DFT results

formula; space group; system; theory; remark; result; experimental value
ZrTa3Nb4N8; P3m1; -0.75% biaxial strain in the (0001) plane; GGA-PBE; -; "mean density of states in a window of roughly ±0.4 eV centred on E_F 0.232 states/eV per atom; strain energy E_s 2.852 meV per atom; mean in-plane stress (negative in compression) -5.410 GPa"; -
ZrSc5N6; C2/m; on the lattice of ZrTi5N6; LDA (VWN); doubtful; mean density of states in a window of roughly ±0.4 eV centred on E_F 0.110 states/eV per atom; -
HfZr2CN2; C2; +1.2% uniaxial strain along [010]; GGA-PBE; -; "mean density of states in a window of roughly ±0.4 eV centred on E_F 0.274 states/eV per atom; strain energy E_s 2.026 meV per atom; applied uniaxial stress (σ > 0 for tension) 4.455 GPa"; -
FePt3; P4/mmm; +1.5% biaxial strain in the (001) plane; LAK; -; "mean density of states in a window of roughly ±0.4 eV centred on E_F 0.644 states/eV per atom; largest on-site spin moment 3.629 μ_B"; unstrained FePt3 (phase not stated): ordered moment 3.3 μB (for Fe)
HfZr3Nb2N6; P3m1; -; GGA-PBEsol; -; mean density of states in a window of roughly ±0.4 eV centred on E_F 0.373 states/eV per atom; -
RbVMnO6; Imma; +0.75% biaxial strain in the (100) plane; DFT-LDA; -; "mean density of states in a window of roughly ±0.4 eV centred on E_F 0.429 states/eV per atom; spin polarisation in the vicinity of the Fermi level 73.61 %; largest on-site spin moment 0.809 μ_B; strain energy E_s 1.248 meV per atom; mean in-plane stress (negative in compression) 2.131 GPa"; -
MnRuCo2Pt2Ni2; P4/mmm; -; GGA-PBEsol; -; "mean density of states in a window of roughly ±0.4 eV centred on E_F 1.155 states/eV per atom; spin polarisation in the vicinity of the Fermi level -7.53 %; largest on-site spin moment 3.383 μ_B"; -
H2InFeS4; Pm; -; DFT-LDA; -; mean density of states in a window of roughly ±0.4 eV centred on E_F 0.364 states/eV per atom; -
covellite CuS; P63/mmc; -; WC; -; mean density of states in a window of roughly ±0.4 eV centred on E_F 0.295 states/eV per atom; -
PbRu3O8; Cmmm; -1.5% biaxial strain in the (001) plane; DFT-LDA; -; "mean density of states in a window of roughly ±0.4 eV centred on E_F 0.545 states/eV per atom; strain energy E_s 5.141 meV per atom; mean in-plane stress (negative in compression) -4.576 GPa"; -
Sr3CdIrO6; R-3c; +1.6% biaxial strain in the (0001) plane; GGA-PBE; doubtful; "mean density of states in a window of roughly ±0.4 eV centred on E_F 0.343 states/eV per atom; spin polarisation in the vicinity of the Fermi level -47.16 %"; -
WMoN2; P3m1; +1.2% biaxial strain in the (0001) plane; GGA-PBE; -; "mean density of states in a window of roughly ±0.4 eV centred on E_F 0.718 states/eV per atom; strain energy E_s 3.842 meV per atom; mean in-plane stress (negative in compression) 3.973 GPa"; -
CoZn2O3; Cm; -; GGA-PBE; -; "mean density of states in a window of roughly ±0.4 eV centred on E_F 0.180 states/eV per atom; largest on-site spin moment 2.245 μ_B"; -
Ti3CuAl2; P2/m; +4.5% shear strain between [001] and [010]; DFT-LDA; -; "mean density of states in a window of roughly ±0.4 eV centred on E_F 0.928 states/eV per atom; strain energy E_s 6.204 meV per atom; σ_shear 3.016 GPa"; -
Si8C7Ge; Pm; -0.5% biaxial strain in the (001) plane; PBE+D3(BJ); -; mean density of states in a window of roughly ±0.4 eV centred on E_F 0.090 states/eV per atom; -
FePt2Ni9; Cmmm; -; DFT-LDA; -; "mean density of states in a window of roughly ±0.4 eV centred on E_F 1.394 states/eV per atom; spin polarisation in the vicinity of the Fermi level -47.24 %; largest on-site spin moment 2.831 μ_B"; -
NiSi (nickel monosilicide); P4/mmm; -; GGA-PBEsol; -; mean density of states in a window of roughly ±0.4 eV centred on E_F 0.329 states/eV per atom; -
Y4Al4Ge3Si; Amm2; +1% biaxial strain in the (001) plane; GGA-PBE; -; mean density of states in a window of roughly ±0.4 eV centred on E_F 0.308 states/eV per atom; -
PdNi5; R32; spins ferromagnetic; GGA-PBE; doubtful: the average over energy may be far from the value at the Fermi level itself, and can even change the other way; mean density of states in a window of roughly ±0.4 eV centred on E_F 1.689 states/eV per atom; -
Hf5Si3; P63/mcm; -; r²SCAN; -; mean density of states in a window of roughly ±0.4 eV centred on E_F 0.455 states/eV per atom; -
WMo5N6; C2/m; -; r²SCAN; -; mean density of states in a window of roughly ±0.4 eV centred on E_F 0.444 states/eV per atom; -
Zn3Ge3P4I4; Imm2; -; GGA-PBEsol; -; mean density of states in a window of roughly ±0.4 eV centred on E_F 0.322 states/eV per atom; -
VMnZn; Ama2; -; GGA-PBEsol; -; mean density of states in a window of roughly ±0.4 eV centred on E_F 0.876 states/eV per atom; -
Ti3Ta3Al2C4; P-3m1; -; GGA-PBEsol; -; mean density of states in a window of roughly ±0.4 eV centred on E_F 0.292 states/eV per atom; -
ZrPt3Se8; P2/m; +1.6% biaxial strain in the (001) plane; LDA (VWN)+SOC; -; mean density of states in a window of roughly ±0.4 eV centred on E_F 0.298 states/eV per atom; -
Cd3Zn3S5Se; Pmm2; -; r²SCAN+SOC; doubtful; mean density of states in a window of roughly ±0.4 eV centred on E_F 0.050 states/eV per atom; -
CoGe2; Cmce; at 8 GPa; GGA-PBEsol; -; mean density of states in a window of roughly ±0.4 eV centred on E_F 0.372 states/eV per atom; -
Ti7NbN8; C2/m; +2% uniaxial strain along [100]; GGA-PBE; -; mean density of states in a window of roughly ±0.4 eV centred on E_F 0.420 states/eV per atom; -
HfZrSi2Se8; Pmm2; at 7.5 GPa; GGA-PBEsol; -; mean density of states in a window of roughly ±0.4 eV centred on E_F 0.279 states/eV per atom; -
Hf3Ta3Al6C10; P-3m1; -; GGA-PBEsol; -; mean density of states in a window of roughly ±0.4 eV centred on E_F 0.172 states/eV per atom; -
Nb2W2Se5Te3; P3m1; -; DFT-LDA; -; mean density of states in a window of roughly ±0.4 eV centred on E_F 0.439 states/eV per atom; -
VNb2TaO8; P2/m; -1.5% biaxial strain in the (100) plane; DFT-LDA; -; "mean density of states in a window of roughly ±0.4 eV centred on E_F 0.487 states/eV per atom; spin polarisation in the vicinity of the Fermi level 28.04 %; largest on-site spin moment 1.596 μ_B"; -